Computed values

r2SCAN gives an O atom (bonded to 1 In and 2 Ga; 3.94 Å from the defect) at interstitial H (charge -1; as a hydroxyl; nearest metals Ga at 2.4 Å, In at 2.5 Å, In at 2.8 Å, In at 3.2 Å and Zn at 3.3 Å) in amorphous InGaZnO4 cooled from the melt at 3 K/ps (remark: such values missed their lab check; a learned potential made the glass; it may ionize in a larger cell; metals trap two of the electrons, and in HSE06 such forms are almost never as stable as charge +1; includes a lasting rearrangement of the glass) a nuclear quadrupole coupling constant C_Q of ¹⁷O of 2.04 MHz and an asymmetry parameter η of the electric field gradient tensor of 0.09.